| compound | symmetry | system | functional | remark | result |
|---|---|---|---|---|---|
| Co2PtCu2 | Immm | (110) surface, 6.3 Å film | HSE06 | doubtful: the cells may be in different spin or electronic states, so their differences needn't come from the stated change | DOS near EF (about ±0.2 eV) 0.336 states/eV per atom; degree of spin polarisation around EF -24.37 %; highest spin magnetic moment among all atomic sites 2.251 Bohr magnetons |
| A15 V3Pd | Pm-3n, cubic | - | WC | - | DOS near EF (about ±0.4 eV) 1.360 states/eV per atom |
| CuBSSe | Cc, monoclinic | - | LDA | - | calculated E_gap 1.32 eV |
| Hf6PdIn2 | P-62m, hexagonal | Sn_In, 1 out of 6 | r2SCAN | - | cell length a 8.070 angstrom; c 3.400 angstrom; mean distance between the dopant and its 11 nearest neighbours 3.089 angstrom; relative variation of the volume per atom -0.124 % |
| Sc2Br2Cl | C2/m, monoclinic | neutral V_Br (3-fold site), simulation box of 30 atoms | r²SCAN+D3(BJ) | - | average outward breathing displacement of the defect's nearest neighbours -0.005 angstrom; greatest distance moved by any host atom 0.083 angstrom |
| Zr2Sn3Se10 | C2/m, monoclinic | isolated sheet, 2 monolayers | LDA | - | IP 5.96 eV |
| NaHCN2 | Pbcm | neutral N vacancy (3-fold site), 40-atom cell | BLYP | - | net spin magnetic moment per cell 0.998 Bohr magnetons; highest spin magnetic moment among all atomic sites 0.265 Bohr magnetons |
| Ti3MoCu2 | P4/mmm, tetragonal | - | PET-OMat-S (machine-learned potential) | - | C44 37.98 GPa; νH 0.368; polycrystalline longitudinal elastic wave velocity vl 5.215 km s⁻¹; polycrystalline shear wave velocity 2.387 km s⁻¹; Debye temperature ΘD from the average sound velocity 324.4 K |
| LaNiO2 | P4/mmm, tetragonal | - | PBEsol+DMFT | - | largest persistent d-electron local moment in the paramagnet 0.803 Bohr magnetons; highest instantaneous on-site magnetic moment of the d electrons 1.082 Bohr magnetons |
| (110) SrPb2F6 surface | Immm, orthorhombic | 10.1 Å thick layer | PBEsol | - | specific surface energy 0.28 J/m² |
| In10N2AsP3Sb4 | Pm, monoclinic | - | PBEsol | - | cell volume per atom 27.0 Å^3/atom |
| Sr7CaNi2S12 | R32 | - | B1WC | doubtful: it includes the strain energy of another functional's geometry | enthalpy of mixing ΔH_mix from the R-3c end members Ca4NiS6 and Sr4NiS6 -11.51 meV/atom |
| Mg3Y3PtSi2 | P-62m | (10-10) surface, 12.4 Å film | HSE06 | - | DOS near EF (about ±0.2 eV) 0.236 states/eV per atom |
| CaAu7 | Fm-3m, cubic | neutral V_Au (next to 12 Au), gold-rich, 32 atoms/cell | SevenNet-l3i5 (machine-learned potential) | - | E_f 0.49 eV |
| Mg2VI6 | C2/m | sheet, 1 layer | r²SCAN+rVV10 | - | energy of cleavage 0.20 J/m² |
| scheelite-type CaMoO4 | I41/a, tetragonal | As_O, 1 out of 16 | LDA | - | net spin magnetic moment per cell 1 Bohr magnetons; highest spin magnetic moment among all atomic sites 0.524 Bohr magnetons |
| ordered Ga0.2Al0.8P0.4As0.6 | R3m, rhombohedral | - | PET-OMAD-S (machine-learned potential) | - | G_VRH 38.37 GPa; polycrystalline Young's modulus (Hill) 97.88 GPa; C11 132.0 GPa; C12 47.60 GPa; C13 38.39 GPa; C33 140.7 GPa |
| Sn3Ge2S2Se8 | P-3m1 | Bi substituting for S, 1 in 6 | rVV10 | - | DOS near EF (about ±0.4 eV) 0.445 states/eV per atom |
| (11-20) IrCu3Al6 surface | P3m1, trigonal | 4.1 Å thick layer | HSE06 | doubtful: it includes the strain energy of another functional's geometry | specific surface energy 1.43 J/m² |
| Au3Cu2 | I4/mmm | Fe substituting for Cu, 1 in 10 | HISS | - | DOS near EF (about ±0.4 eV) 0.237 states/eV per atom; degree of spin polarisation around EF -11.19 %; net spin magnetic moment per cell 3.353 Bohr magnetons; highest spin magnetic moment among all atomic sites 3.287 Bohr magnetons |
| (0001) Sr2Ca2Zn3 surface | R-3m, rhombohedral | 8.8 Å thick layer | HSE06 | - | DOS near EF (about ±0.2 eV) 0.624 states/eV per atom |
| (100) VFePt2 surface | Pmmn, orthorhombic | 8.6 Å thick layer | r2SCAN | doubtful | workfunction 4.81 eV |
| ScHfMo4 | F-43m, cubic | - | r²SCAN+SOC | - | DOS near EF (about ±0.4 eV) 0.789 states/eV per atom |
| (010) MnP-type WP surface | Pnma, orthorhombic | 8.1 Å thick layer | r2SCAN | - | DOS near EF (about ±0.2 eV) 0.585 states/eV per atom |
| Hf6TiN7 | R-3, rhombohedral | neutral H_i, pure-element reservoirs, 28-atom supercell | r²SCAN+SOC | doubtful: it includes the strain energy of another functional's geometry | E_f 1.53 eV |
| (001) Hf6CuZn5 surface | Immm, orthorhombic | 6.9 Å thick layer | HSE03 | - | calculated E_gap 0.00 eV |
| Ir2CoGa4 | R-3m, rhombohedral | - | HSE06 | - | DOS near EF (about ±0.4 eV) 0.395 states/eV per atom |
| Co21Ga2B6 | Fm-3m, cubic | P_B, 1 out of 6 | optPBE-vdW | doubtful: it includes the strain energy of another functional's geometry | energy of substitution -0.37 eV |
| (010) CaAgSb surface | Pnma, orthorhombic | 6.8 Å thick layer | r2SCAN | doubtful: it includes the strain energy of another functional's geometry | specific surface energy 0.77 J/m² |
| Co2Pt3Ni | P4/mmm, tetragonal | Fe_Co (site 1 of 3), with 6.25% iron | r2SCAN | - | DOS near EF (about ±0.4 eV) 0.894 states/eV per atom; degree of spin polarisation around EF -62.53 %; net spin magnetic moment per cell 50.93 Bohr magnetons; highest spin magnetic moment among all atomic sites 3.379 Bohr magnetons |
| Y2RhSi2 | - | slab model of the (100) surface, slab thickness of about 13 Å, indexed in the ordered cell, Y atoms nearest the surface replaced with Lu | PBEsol | - | avg. NN distance rNN 2.640 angstrom; thickness excluding van der Waals radii 11.82 angstrom; nearest-neighbor distance between a substituted site and the rest of the film 2.867 angstrom |
| AlB2-type ScB2 | P6/mmm, hexagonal | O_B, 1 out of 16 | HSE06 | - | energy of substitution -0.12 eV |